Simulation summary

CoSi2 (Fm-3m), 0.2 at.% excess Si | RPBE + transition-state theory with r²SCAN vibrations (remark: the same calculation in r2SCAN missed its lab check on diffusion in compounds; the vibrations may not be converged with the k-points; a lower path may exist) | log₁₀ of the Si diffusivity for net mass transport (not the tracer diffusivity) in cm²/s at 100 °C: -35.6 | log₁₀ of the Si diffusivity for net mass transport (not the tracer diffusivity) in cm²/s at 300 °C: -24.7 | log₁₀ of the Si diffusivity for net mass transport (not the tracer diffusivity) in cm²/s at 400 °C: -21.7
Pd₂Si (P6̄2m), Pd-rich by 0.2 at.% | RPBE + transition-state theory with r²SCAN vibrations (remark: the same calculation in r2SCAN missed its lab check on diffusion in compounds; the vibrations may not be converged with the k-points; a lower path may exist; may not be converged with the cell's size; the crystal distorts easily, so it may depend on the cell; may be far off, as the crystal is nearly unstable) | common logarithm of the basal-plane net-transport diffusivity (not the tracer value) of silicon in cm²/s at 100 °C: -31.5 | common logarithm of the basal-plane net-transport diffusivity (not the tracer value) of silicon in cm²/s at 300 °C: -22.3 | common logarithm of the basal-plane net-transport diffusivity (not the tracer value) of silicon in cm²/s at 400 °C: -19.8